DFT results

DFT-r2SCAN run on Sr2MnPt4Ge3 (space group P-4m2) finished: magnitude of e²qQ/h at the Mn site = 26.9 MHz, maximum manganese nuclear quadrupole resonance (NQR) frequency = 8.08 MHz
DFT-r2SCAN run on CaCu2S2 (space group No. 164) finished: magnitude of e²qQ/h at the Cu site = 5.38 MHz, maximum copper nuclear quadrupole resonance (NQR) frequency = 2.69 MHz, EFG Vzz (S) = -0.138 ×10²¹ V/m², EFG asymmetry (S) = 0.00, magnitude of e²qQ/h at the S site = 0.232 MHz, maximum sulfur nuclear quadrupole resonance (NQR) frequency = 0.116 MHz